trigonal Cu₂SnF₆ (P3̄1m) by DFT (PBE) (remark: doubtful: the cell is unstable against strain in DFT) -> stiffness matrix element C11 88.20 GPa, stiffness matrix element C12 69.58 GPa, stiffness matrix element C13 70.65 GPa, stiffness matrix element C33 102.3 GPa, stiffness matrix element C44 -32.29 GPa